{"formula": "thallium magnesium telluride Tl2Mg5Te8", "sg": "#119", "xc": "r²SCAN+rVV10", "calculated band gap [eV]": 0.44}
{"formula": "NaDyO2", "sg": "R-3m", "case": "(10-14) surface, against: CdTe", "xc": "band alignment (HSE06, as a correction to r²SCAN+rVV10)", "remark": "about 2.2 eV more on a face of like energy; 4f levels left out", "barrier for electrons from CdTe by HSE06 at the most stable face [eV]": 4.49}